DFT results

The etch step (*O)2SiF2 + CF2(g) → (*O)SiF2-CF2-*O (CF2 inserting into the Si-O back bond; once the site has reacted with 1 HF) on amorphous SiO2 with 4.1 OH per nm² (at a site with one Si that starts bonded to F at 1.57, F at 1.58, O at 1.59 and O at 1.61 Å, whose 1.61 Å bond breaks, 1.45 nm² cell) was studied in r2SCAN+rVV10 (remark: this method missed its lab check on barriers; one patch of a glass that a learned potential made; one site of one small amorphous model; the surface is metastable, as it has a lower form), where its activation barrier (from the adsorbed state) equals 0.59 eV, its transition-state energy (relative to the separated reactants) equals 0.21 eV and its reverse barrier equals 1.20 eV.

Within r2SCAN+rVV10, the reaction Zn-O + H2O → Zn-OH + H-O of one molecule with one Zn-O bond in a-Zn2SiO4 (at one 1.93 Å bond picked for a low transition state, with the attacked Zn bonded to 4 O, and the leaving O to 1 Si and 2 Zn at angles of 107° and 117° to the bond) (remark: barely checked against measurements; a learned potential made the glass; other bonds change too; probably about 0.2 eV too low, to judge by coupled cluster on molecules; the search is unsure in glasses with a metal; includes the molecule's move from another atom, where it may react more easily; the attacked bond doesn't fully break) is found to have an activation barrier (from the molecule's lowest state beside the bond) of 0.27 eV.

The reaction SiMe2(C2H4CF3)(NMe2) → C7H15F3NSi* + H* (by C-H scission; SiMe2(C2H4CF3)(NMe2) = (dimethylamino)dimethyl(3,3,3-trifluoropropyl)silane) on bare Ru(0001) (1.01 nm² cell) was studied in rev-vdW-DF2//r2SCAN+rVV10 (remark: r2SCAN+rVV10 missed its lab check on barriers; crowded by its periodic images), where its activation barrier (from the adsorbed state) equals 0.34 eV and its transition-state energy (relative to the separated reactants) equals -0.89 eV.

The reaction aniline → NHPh* + H* (by N-H scission, with the H going to the surface's O) on Mo(110) + (2×1)-O(3-fold hollow) at θ = 1/2 (1.12 nm² cell) was studied in r2SCAN+rVV10 (remark: this method missed its lab check on barriers), where its activation barrier (from the adsorbed state) equals 0.87 eV and its transition-state energy (relative to the separated reactants) equals -0.51 eV.

The reaction Si-O + H2O → Si-OH + H-O of one molecule with one Si-O bond in a-CaMgSi2O6 (at one 1.61 Å bond picked for a low transition state, with the attacked Si bonded to 4 O, and the leaving O to 1 Si and 3 Ca at angles of 94°, 105° and 136° to the bond) was studied in r2SCAN+rVV10 (remark: barely checked against measurements; a learned potential made the glass; other bonds change too; probably about 0.2 eV too low, to judge by coupled cluster on molecules; the search is unsure in glasses with a metal; the highest of 2 saddles; includes the molecule's move from another atom, where it may react more easily; the attacked bond doesn't fully break), where its activation barrier (from the molecule's lowest state beside the bond) equals 0.99 eV.

The etch step (*Ge)(*GeF)(*Si)SiF + HF(g) → (*Ge)(*Si)SiF2 + *GeHF (HF breaking the Si-Ge dimer bond) on 2×1-reconstructed Si0.5Ge0.5(100) surface, one F per dimer atom (at a site where one Si atom starts bonded to F at 1.59, Si at 2.36, Ge at 2.39, Ge at 2.47 Å, 1.22 nm² cell) was studied in RPBE//r2SCAN+rVV10 (remark: r2SCAN+rVV10 missed its lab check on barriers; one random arrangement of the alloy), where its activation barrier (from the adsorbed state) equals 1.28 eV, its transition-state energy (relative to the separated reactants) equals 1.22 eV and its reverse barrier equals 2.19 eV.

Within optB88-vdW//r2SCAN+rVV10, the reaction triazole → C2H2N3* + H* (by N-H scission, opening one of the surface's Si-N bonds; triazole = 1,2,4-triazole) on amorphous Si3N4 with 4.3 NH2 and 4.3 NH per nm² (1.16 nm² cell) (remark: r2SCAN+rVV10 missed its lab check on barriers; a lower path may exist; an unconfirmed saddle; its edge-sharing tetrahedra may be unusually reactive; one patch of a glass that a learned potential made; the slab has a lower form) is found to have an activation barrier (from the adsorbed state) of 0.88 eV and a transition-state energy (relative to the separated reactants) of -0.25 eV.

Within optB88-vdW//r2SCAN+rVV10, the reaction Mo(CO)6 → Mo(CO)5* + CO* on bare cubic TaN(100), distorted (1.54 nm² cell) (remark: r2SCAN+rVV10 missed its lab check on barriers; a structure isn't fully relaxed; its electronic state is in doubt; the ideal slab's distortion is peculiar to this cell; the saddle may be that of another motion) is found to have an activation barrier (from the adsorbed state) of 0.50 eV and a transition-state energy (relative to the separated reactants) of -2.52 eV.

Within r2SCAN+rVV10, the reaction SiH2Cl2(g) → SiH2Cl* + Cl* (dissociative adsorption) at the two atoms of one dimer (bare Ge and bare Ge) on otherwise hydrogen-covered germanium (001)-(2×1) surface (2.56 nm² cell) (remark: this method missed its lab check on barriers) is found to have an activation barrier (from the adsorbed state) of 0.31 eV, a transition-state energy (relative to the separated reactants) of -0.10 eV, a reverse barrier of 1.50 eV and an overall barrier (largest rise from any state to a later one) of 0.31 eV.

Within r2SCAN+rVV10, the reaction C4H10N* → C4H9N + H* at a full inhibitor layer of butylamine (bound by BuNH2 → C4H10N* + ½ H2; 6.1 per nm²) on pristine W(110) (1.48 nm² cell) (remark: this method missed its lab check on layers' densities and losses) is found to have an activation barrier of 0.97 eV, a reaction energy (to the adsorbed products) of 0.34 eV, a reaction energy (to the separated products) of 1.78 eV and a desorption energy of the gaseous product of 1.45 eV.

The reaction Si2Cl6(g) → Si2Cl5* + Cl* (dissociative adsorption) at two neighbouring rebonded atoms at a step's foot (bare Si and bare Si) on otherwise H-covered Si(001)-2×1 with rebonded SB steps (4.73 nm² cell) was studied in r2SCAN+rVV10 (remark: this method missed its lab check on barriers; a higher saddle may lie on the way; the saddle covers only part of the step), where its activation barrier (from the adsorbed state) equals 0.79 eV, its transition-state energy (relative to the separated reactants) equals -0.48 eV, its reverse barrier equals 2.37 eV and its overall barrier (largest rise from any state to a later one) equals 0.79 eV.

The reaction W(CO)6 → W(CO)5* + CO on amorphous Al2O3 surface with an OH density of 7.2 nm⁻² (1.11 nm² cell) was studied in rev-vdW-DF2//r2SCAN+rVV10 (remark: r2SCAN+rVV10 missed its lab check on barriers; includes a surface proton's move; one patch of a glass that a learned potential made; other bonds change too; the slab has a lower form), where its activation barrier (from the adsorbed state) equals 1.30 eV.

The reaction MoOCl4* + H2 → MoHCl4(OH)* on amorphous Ta2O5 surface with 4.7 OH groups per nm² on which MoCl5 has dissociated into adsorbed MoCl4 and Cl (one O atom moves from the surface to Mo as the product relaxes) (1.27 nm² cell) was studied in r2SCAN+rVV10 (remark: not checked against measurements; a higher saddle may lie on the way; one patch of a glass that a learned potential made; the precursor's own reaction is doubtful; the reference surface relaxed to a lower form; the slab has a lower form), where its activation barrier (from the adsorbed state) equals 1.85 eV and its transition-state energy (relative to the separated reactants) equals 1.75 eV.

Within rev-vdW-DF2//r2SCAN+rVV10, the reaction O-H* + TiCl4 → O-TiCl3* + HCl (first ligand exchange) on β-phase Ga2O3(010) surface after hydroxylation, with areal densities of 5.8 nm⁻² for terminal OH and 5.8 nm⁻² for bridging OH (1.37 nm² cell) (remark: r2SCAN+rVV10 missed its lab check on barriers; other bonds change too) is found to have an activation barrier (from an intermediate) of 0.54 eV, a transition-state energy (relative to the separated reactants) of -1.02 eV, a reverse barrier (from an intermediate) of 0.67 eV and an overall barrier (largest rise from any state to a later one, desorption included) of 0.96 eV.

The reaction SiH3* → SiH2* + H* (decomposition of an adsorbed fragment; the group's H moves to a surface Si atom that is two bonds from its site) at two neighbouring atoms of a step's edge (Si-SiH3 and bare Si) on otherwise H-covered 4H-SiC(000-1) with bilayer steps (2.62 nm² cell) was studied in rev-vdW-DF2//r2SCAN+rVV10 (remark: r2SCAN+rVV10 missed its lab check on barriers), where its activation barrier equals 0.46 eV and its reverse barrier equals 0.53 eV.

Within RPBE//r2SCAN+rVV10, the ligand transfer F* + Sn(acac)2 → acac* + SnF(acac), which hands acac to a top Zn atom (originally bonded to 4 F and 1 O) on fluorinated w-ZnO(10-10) (11.9 F/nm²) (1.34 nm² cell) (remark: r2SCAN+rVV10 missed its lab check on barriers; a higher saddle may lie on the way; a lower path may exist; the barrier may be largely the molecule's release from another site; the saddle may be that of another motion; the surface is metastable, as it has a lower form; this method's largest rise lies between other states) is found to have an activation barrier (from the adsorbed state) of 0.51 eV, a transition-state energy (relative to the separated reactants) of 0.62 eV and a reverse barrier (from the adsorbed products) of -0.33 eV.